Simulation summary

Mn₂CrSnS₆ (R3) by SevenNet-0 (machine-learned potential) → elastic tensor component C44 22.07 GPa, Voigt-Reuss-Hill Poisson ratio ν_VRH 0.278, longitudinal wave velocity of the polycrystalline aggregate 4.195 km s⁻¹, transverse elastic wave velocity in the polycrystal 2.328 km s⁻¹, Debye temperature from elastic wave velocities 291.4 K